First-principles data

Formula, Space group, Method, Remark, Effective mass of electrons [m₀]
RuZrI6, P31m, rVV10, -, 1.20
SnLa2PbO6, R3, DFT-HSE06, -, 1.23
Cu3Ga2ScO6, C2/m, DFT-r2SCAN, -, 0.58
Mg3CaH4N4, P2, AM05, -, 0.31
Mg2ZrO4, Pbam, DFT-r2SCAN, -, 1.31
Hf2GeS4Se2, Cm, HSE06+D3(BJ), -, 0.52
InKCl4, I-4, DFT-PBEsol, -, 0.64
HfScNO2, I212121, DFT-PBEsol, -, 0.60
HfZnO3, R3c, DFT-HSE06, -, 0.40
ZnSn5S3Se3, R3, TASK, -, 0.64
PdK2S2, Cmc21, DFT (LDA), -, 0.72
Rb2Li2ThO4, C2/m, r2SCAN+D4, -, 0.53
Mg3GeC2N6, C2/m, DFT-PBEsol, doubtful: it relaxed to a cell whose proportions differ from the given one's by over 8%, 0.68
Mg3BN3 (magnesium boronitride), P4/mmm, GLLB-SC, -, 0.35
HgPb2O2I2, C2/m, rVV10, -, 0.44
AlVO4 (aluminium orthovanadate), F-43m, DFT-HSE06, -, 3.00
AlCdPS, R3m, DFT-PBEsol, -, 0.17
HgCd4STe4, R3m, DFT-r2SCAN, -, 0.05
LiTlI2, Cmcm, r2SCAN+rVV10+SOC, doubtful, 0.49
Al2InScO6, P-3m1, DFT-PBEsol, -, 0.43
ZnHg2Cd2STe4, Cm, DFT-r2SCAN, -, 0.05
TlY2RbS4, P-6m2, DFT-HSE06, doubtful, 1.72
AuNa3C4N4, R3c, DFT-PBEsol, doubtful: two programs disagree under PBEsol, 4.50
SrNa4As2, R-3m, DFT-r2SCAN, -, 0.12